First-principles data

Q: What does harmonic transition-state theory on RPBE//rev-vdW-DF2 give for the reaction N2H4* → 2 NH2* on Ru(0001) precovered with 1.3 dmbd per nm² (1.59 nm² cell, dmbd: 2,3-dimethylbutadiene)?
A: The log10 of the forward rate constant in s⁻¹ at 200 °C is 9.5, the log10 of the forward rate constant in s⁻¹ at 300 °C is 10.1, the log10 of the forward rate constant in s⁻¹ at 400 °C is 10.6 and the log10 of the reverse rate constant in s⁻¹ at 300 °C, per site at unit coverages is -4.7.

Task: estimate the LAK on r2SCAN geometries result for a Ga atom (bonded to 4 O at 1.81 to 1.88 Å) (the higher in coupling of 2 such) in amorphous GaZnO_x (Ga/Zn = 1/1) (non-defective cell, melt-quench realization 5) (remark: such values missed their lab check; a learned potential made the glass).
Answer: ⁷¹Ga quadrupolar coupling constant C_Q 15.2 MHz

Task: estimate the PBEsol on r2SCAN geometries result for the recoil ejection of F from the surface of Si(110), with one H on each top Si atom, then modified (H replaced by F: 2.4 per nm²) (kick along the outward normal to the F atom, which has 1 F-Si bond to the surface and is outermost, 1.25 nm² cell at 0 K) (remark: the same calculation in r2SCAN missed its lab check on differences between elements' cohesive energies).
Answer: unrelaxed removal energy of neutral F (all atoms fixed) 6.16 eV

Task: estimate the PBE0-D3(BJ) on r2SCAN+rVV10 geometries result for one Ar atom in a-Sc2O3 (single-cell bottleneck, center-to-nearest-atom distance 1.19 Å in the pristine glass, closest approach 2.52 Å between Ar and Sc) (remark: not checked against measurements; a learned potential made the glass; bonds of the glass change; what the saddle joins is unconfirmed; a lower path may be missing; the top is approximate, as no saddle converged).
Answer: energy barrier for permeation from the gas phase to the highest saddle point on the most favourable path through the glass 5.08 eV and overall diffusion barrier along the optimal minimum-energy path (MEP) through the glass, referenced to the lowest-energy site 3.54 eV

Q: What does HSE06 give for the complex formed by sodium substituting for magnesium and sodium substituting for magnesium in MgO (magnesium monoxide) (space group Fm-3m) (charge -1, spin 1/2, about C2v symmetry, nucleus: Mg with 6 O at 2.03 to 2.12 Å, 2.05 Å from the atom with the most spin, mean of 2 alike) (remark: HSE06, which gave the structure, may spread the hole too far)?
A: The ²⁵Mg nuclear quadrupole coupling constant is -2.64 MHz, the EFG asymmetry parameter η is 0.71, the Voronoi atomic spin population ρ is -0.003 electrons, the s-orbital spin population in the atom's PAW sphere is -0.002 electrons, the p-projected spin magnetization within the atom's PAW sphere is -0.001 electrons and the d-projected spin magnetization within the atom's PAW sphere is 0.001 electrons.

Q: What does HSE06 give for gold substituting for zinc in zincblende zinc monoselenide (total spin moment of 1 μB in the 0 charge state and 0 μB in the -1 charge state) (remark: from an extrapolated curve; such barriers missed their lab check, and real ones can be far lower)?
A: The classical hole capture barrier at charge -1 from the configuration coordinate diagram is 0.37 eV.

Task: estimate the ωB97M-V/C-PCM//B3LYP-D4 result for the aqueous oxidation of the Si-Si bond of SiH3-SiH3 (a cluster model of silicon) by HO2⁻ (6 further explicit waters, etchant at 1 mol/L, multistep oxidation) (remark: this method missed its lab check).
Answer: reactant-complex free energy at 25 °C, referenced to the free reactants 23.7 kJ/mol, Gibbs free energy change at 25 °C from the separated reactants to transition state 1 (Si-O bond-forming step) 30.7 kJ/mol, free energy of the intermediate before bond cleavage with respect to the isolated reactants at 25 °C 19.0 kJ/mol, G(TS2) − G(separated reactants) at 25 °C (TS2: Si–O formation, Si–Si and O–O cleavage) 60.5 kJ/mol and relative free energy of the product complex (PC) at 25 °C, with the sum of the isolated reactants set to zero -505.6 kJ/mol

Q: What does r²SCAN give for the complex formed by phosphorus on the indium site and phosphorus on the indium site in zincblende indium monophosphide (net charge 0 e)?
A: The average Bader charge of 2 In atoms 3.4 Å from the defect center is 0.82 e, the net atomic charge from Bader analysis for one P atom 3.6 Å from the center of the defect is -0.59 e, the net atomic charge from Bader analysis for one P atom 3.7 Å from the center of the defect is -0.58 e, the net atomic charge from Bader analysis for one P atom 4.0 Å from the center of the defect is -0.59 e, the net atomic charge from Bader analysis for one In atom 4.1 Å from the center of the defect is 0.83 e and the net atomic charge from Bader analysis for one P atom 4.7 Å from the center of the defect is -0.82 e.

Q: What does r2SCAN+rVV10 give for rhenium substituting for cadmium in ordered Mg0.75Cd0.25Te (space group P-43m) (atomically ordered alloy) (remark: this charge state isn't settled)?
A: The nearest-neighbour distance d_NN of Re (neighbour: Te), charge +1 is 2.70 Å, the Re off-site displacement, q = +1 is 0.01 Å, the nearest-neighbour distance d_NN of Re (neighbour: Te), charge 0 is 2.70 Å, the Re off-site displacement, q = 0 is 0.01 Å, the nearest-neighbour distance d_NN of Re (neighbour: Te), charge -1 is 2.74 Å and the Re off-site displacement, q = -1 is 0.02 Å.

Q: What does DD-r2SCAN give for hafnium substituting for germanium in hexagonal germanium(IV) oxide (total spin moment of 1 μB in the +1 charge state and 0 μB in the 0 charge state) (remark: the carrier changes its orbital on the way; from an extrapolated curve; such barriers missed their lab check, and real ones can be far lower)?
A: The classical hole capture barrier at charge 0 from the configuration coordinate diagram is 0.00 eV.

Task: estimate the r²SCAN result for an O atom (bonded to 3 In; 3.60 Å from the defect) at an O vacancy (charge 0; the missing O was bonded to 2 In and 2 Zn; nearest metals In at 1.8 Å, In at 1.9 Å, Zn at 2.0 Å, Zn at 2.6 Å and Ga at 3.7 Å) in a-In–Ga–Zn–O with cation ratio In:Ga:Zn = 5:1:6 (remark: not checked against measurements; a learned potential made the glass; with the core hole its sign may differ).
Answer: initial-state O 1s core-level binding energy shift relative to the O average in the defect-free film -0.86 eV and initial-state O 1s core-level shift (CLS) from the same atom's binding energy in the pristine structure -0.34 eV

Q: What does harmonic transition-state theory on optB88-vdW//rev-vdW-DF2 give for the reaction Si2H6* + F* → SiH3SiH2* + HF* on Si-terminated IrSi(011) (axes b < a < c) precovered with 5.1 F per nm² (1.57 nm² cell) (remark: the same calculation in rev-vdW-DF2 missed its lab check on clean surfaces' barriers; an adsorbed state may be short-lived; it may split as it lands; the surface itself rearranges; the layer rearranges into a higher form than its reference, and a lower one may exist; the barrier may be too high, as the path starts above the reactants' lowest state; the saddle has no imaginary mode on a rigid slab; DFT didn't follow the whole path)?
A: The base-10 logarithm of the per-site forward rate constant in s⁻¹ at 200 °C and unit coverages is 2.6, the base-10 logarithm of the per-site forward rate constant in s⁻¹ at 300 °C and unit coverages is 4.4 and the base-10 logarithm of the per-site forward rate constant in s⁻¹ at 400 °C and unit coverages is 5.6.